DFT results

* Li2AuCuTe2 in P-6m2: DFT-PBEsol (remark: without LO-TO splitting) top optical phonon 276 cm-1
* orthorhombic AlGaAsSb in Pmm2: DFT-r2SCAN (remark: without LO-TO splitting) top optical phonon 349 cm-1
* cubic Sc3ZnC (scandium zinc carbide) in Pm-3m: DFT (LDA) (remark: without LO-TO splitting) top optical phonon 411 cm-1
* trigonal HfZrPtSe6 (hafnium zirconium platinum selenide) in P3m1, [11-20], [1-100] shear strain component = +2.25%: rVV10 (remark: without LO-TO splitting) top optical phonon 246 cm-1
* Pd6Au2Mg3Cd in I4mm: DFT-PBEsol (remark: without LO-TO splitting) top optical phonon 285 cm-1
* orthorhombic GeTe2 in Fdd2, +1.5% biaxial strain parallel to (001): DFT-PBEsol (remark: without LO-TO splitting) top optical phonon 248 cm-1
* trigonal Ti2HfC2N in P3m1: MACE-MPA-0 (machine-learned potential) (remark: without LO-TO splitting) top optical phonon 631 cm-1
* orthorhombic NiGe (nickel germanide) in Pmmn, lattice fixed to that of NiSi: DFT-r2SCAN (remark: without LO-TO splitting) top optical phonon 337 cm-1
* Cd2SnGeN4 in I-4, on the lattice of Zn2SnGeN4: PET-MAD-S 1.6 (machine-learned potential) (remark: without LO-TO splitting) top optical phonon 869 cm-1
* cubic Co4V4SiGe3 in P-43m: DFT-r2SCAN (remark: without LO-TO splitting) top optical phonon 385 cm-1
* tetragonal HgNa2SiS4 in I-42m: DFT-r2SCAN (remark: without LO-TO splitting) top optical phonon 527 cm-1
* tetragonal FePdPt2 intermetallic in P4/mmm: DFT-PBEsol (remark: without LO-TO splitting) top optical phonon 221 cm-1